First-principles data

compound & symmetry & theory & remark & formation energy [eV atom⁻¹] \\
\hline
ordered Sn₀.₃₇₅Si₀.₁₂₅Ge₀.₅ & No. 156 & r2SCAN+SOC & doubtful: it includes the strain energy of another functional's geometry & 0.1 \\
PtPdGeSi & No. 4 & GGA-PBEsol & doubtful: it includes the strain energy of another functional's geometry & -0.4 \\